In(001) contact to ML WS₂ by r²SCAN+rVV10 with HSE06 band edges (remark: this method failed a lab check: a barrier's change between two contacts, against spectra) → Ec − EF at the interface 0.492 eV, EF − Ev at the interface 1.575 eV
Au(111) on an YF₃(001) substrate by r²SCAN+rVV10 with HSE06 band edges → Ec − EF at the interface 5.30 eV
Os(0001) on a LaOCl(001) substrate by r²SCAN+rVV10 with HSE06 band edges → Ec − EF at the interface 1.91 eV
SiGe(100) covered by Ti₃AlC₂ by r²SCAN with HSE06 band edges (remark: this method failed its lab check) → Ec − EF at the interface 0.60 eV, EF − Ev at the interface 0.44 eV
ScCo on BAs(001) by r²SCAN with HSE06 band edges (remark: this method failed its lab check) → Ec − EF at the interface 1.04 eV, EF − Ev at the interface 0.72 eV
a-Ca₀.₉B₀.₁O₁.₀₅ on GaN by r²SCAN with hybrid band edges (remark: a learned potential made the glass; this method failed a lab check: barrier for electrons) → conduction band offset (CBO, Ca₀.₉B₀.₁O₁.₀₅ minus GaN) 1.501 eV
TiN(100) on NdSF(001) by r²SCAN+rVV10 with HSE06 band edges (remark: this method failed a lab check: a barrier's change between two metals on one substrate; 4f levels left out) → Ec − EF at the interface -0.42 eV, EF − Ev at the interface 2.47 eV
LaSn₃(110) on BAs(110) by r²SCAN+rVV10 with HSE06 band edges (remark: this method failed a lab check: a barrier's change between two metals on one substrate) → Ec − EF at the interface 1.39 eV, EF − Ev at the interface 0.36 eV